We ran r2SCAN meta-GGA on Mn on Sn's site in rutile SnO2 in P42/mnm (in its lowest form at each charge) (remark: not checked against measurements) and found that its relaxation volume ΔV_rel of the -1 charge state, Fermi energy at the valence band edge is -2.2 Å3 and its Ω_rel for q = -1 with EF at the conduction-band minimum is -10.8 Å3.

We ran HSE06 hybrid DFT on a Zr dopant on an Al site (Zr_Al) in sapphire (aluminum(III) oxide) (ground-state structure at each charge state q) (remark: not checked against measurements) and found that its relaxation volume ΔV_rel of the -1 charge state, Fermi energy at the valence band edge is 14.5 Å3 and its Ω_rel for q = -1 with EF at the conduction-band minimum is 6.3 Å3.

We ran r2SCAN meta-GGA on interstitial Fe in α-quartz SiO2 in P3221 (in its lowest form at each charge) (remark: not checked against measurements) and found that its relaxation volume ΔV_rel of the +2 charge state, Fermi energy at the valence band edge is 5.0 Å3 and its Ω_rel for q = +2 with EF at the conduction-band minimum is 34.8 Å3.

We ran r2SCAN meta-GGA on an O-site vacancy (V_O) in monoclinic hafnium zirconate in Pc (chemically ordered alloy, most stable configuration at every charge state) (remark: not checked against measurements) and found that its relaxation volume ΔV_rel of the +1 charge state, Fermi energy at the valence band edge is -1.0 Å3 and its Ω_rel for q = +1 with EF at the conduction-band minimum is 1.1 Å3.

When the Zn interstitial (Znᵢ) in c-diindium trioxide (minimum-energy geometry along the jump path) is calculated with HSE06 hybrid DFT (remark: not checked against measurements), the relaxation volume ΔV_rel of the +2 charge state, Fermi energy at the valence band edge is 8.2 Å3 and the Ω_rel for q = +2 with EF at the conduction-band minimum is 20.1 Å3.

When an O-site vacancy adjacent to a La-site vacancy (V_O–V_La) in rhombohedral lanthanum aluminium oxide in R3̄c (ground-state structure at each charge state q) is calculated with HSE06 hybrid DFT (remark: rough, as the host's stress is far from linear; depends on the cell's size; not checked against measurements), the relaxation volume ΔV_rel of the +1 charge state, Fermi energy at the valence band edge is 2.7 Å3, the Ω_rel for q = +1 with EF at the conduction-band minimum is 1.3 Å3, the sensitivity of the defect formation energy to biaxial tensile strain in the (001) plane, charge state +1, electron chemical potential at the VBM is 105 meV/%, the lowest slope of formation energy vs. tensile strain among defect orientations, uniaxial stress along [100], charge +1, Fermi level at the valence band maximum is -39 meV/% and the formation energy change per unit tensile strain under [100] uniaxial stress, highest value over orientations, q = +1, EF at the valence band maximum is 63 meV/%.

When a Co dopant on a Zr site (Co_Zr) in monoclinic zirconium(IV) oxide (ground-state structure at each charge state q) is calculated with DD-r2SCAN (remark: not checked against measurements), the relaxation volume ΔV_rel of the -1 charge state, Fermi energy at the valence band edge is -1.7 Å3 and the Ω_rel for q = -1 with EF at the conduction-band minimum is -2.0 Å3.

When Ag on Rh's site next to a vacancy of Rh in Rh in Fm-3m (in the lowest form on its migration path) is calculated with r2SCAN meta-GGA (remark: the same calculation in PBEsol missed its lab check), the defect relaxation volume is -1.7 Å3.

When the F interstitial adjacent to a vacancy (Fᵢ–V_Si) in diamond cubic elemental silicon in Fd3̄m (ground-state structure at each charge state q) is calculated with r2SCAN meta-GGA, the defect relaxation volume for q = 0 is -3.7 Å3, the minimum dE_f/dε over defect orientations for biaxial tensile strain in the (001) plane, charge state 0 is -26 meV/%, the largest (most positive or least negative) strain derivative of the formation energy among defect orientations, (001) biaxial tension, q = 0 is 138 meV/%, the rate of change of the formation energy with uniaxial-stress tensile strain along [110], q = 0, lowest value over orientations is -36 meV/% and the maximum ∂E_form/∂ε over orientations, uniaxial tension along [110] with lateral relaxation, charge state 0 is 161 meV/%.

When an Al dopant on a Si site (Al_Si) in β-carborundum (ground-state structure at each charge state q) is calculated with HSE06 hybrid DFT (remark: not checked against measurements), the defect relaxation volume for q = 0 is 3.7 Å3, the slope of the defect formation energy versus biaxial strain in the (001) plane (tensile positive) for charge state 0 is -72 meV/%, the rate of change of the formation energy with uniaxial-stress tensile strain along [110], q = 0, lowest value over orientations is -60 meV/% and the maximum ∂E_form/∂ε over orientations, uniaxial tension along [110] with lateral relaxation, charge state 0 is -16 meV/%.

When a Zn-site vacancy adjacent to a Zn-site vacancy (V_Zn–V_Zn) in zinc blende ZnS in F4̄3m (ground-state structure at each charge state q) is calculated with r2SCAN meta-GGA (remark: not checked against measurements), the relaxation volume ΔV_rel of the -2 charge state, Fermi energy at the valence band edge is -10.7 Å3, the Ω_rel for q = -2 with EF at the conduction-band minimum is -29.5 Å3, the lowest (most negative or least positive) strain derivative of the formation energy among defect orientations, (001) biaxial tension, charge state -2, Fermi level at the valence band maximum is 10 meV/%, the biaxial strain coefficient of the defect formation energy ((001) plane, tensile positive), highest value over all orientations, charge state -2, Fermi energy at the valence-band edge is 107 meV/%, the lowest slope of formation energy vs. tensile strain among defect orientations, uniaxial stress along [110], charge -2, Fermi level at the valence band maximum is 2 meV/% and the formation energy change per unit tensile strain under [110] uniaxial stress, highest value over orientations, q = -2, EF at the valence band maximum is 87 meV/%.

We ran r2SCAN meta-GGA on a Cu dopant on an Al site (Cu_Al) in cubic ruthenium monoaluminide in Pm3̄m and found that its Ω_rel (supercell size: 216 sites) is -1.4 Å3, its minimum interatomic distance between the defect atom and Ru is 2.56 Å and its Bader net charge of the copper atom forming the defect is 0.07 e.